Calculated properties

YHfPt4Ga2 (space group P-6m2), (11-20) facet, 4.3 Å film by PET-OMat-S (machine-learned potential) → surface energy 1.34 J m⁻²